When the SrHfO3/Sr0.5Pb0.5Zr0.25Ti0.75O3 interface, (001) orientation, at the in-plane lattice constant of KNbO3 is calculated with a dielectric-dependent hybrid with spin–orbit coupling (remark: this method failed a lab check: barrier for electrons), the conduction band offset of the second layer with respect to the first layer is -2.299 eV.
When HfSiO4 (101) (I4_1/amd)/InGaSb2 (100) (P-4m2) [zincblende (110)] is calculated with r2SCAN+rVV10 with HSE06 band edges, the valence band offset of the film with respect to the substrate is -3.45 eV and the conduction band offset of the film with respect to the substrate is 3.72 eV.